Q: What does HSE06 give for an AgCu6(010) slab (#71) (thickness t = 3.5 Å) (remark: doubtful: it includes the strain energy of another functional's geometry)?
A: The surface energy is 1.3 J m-2.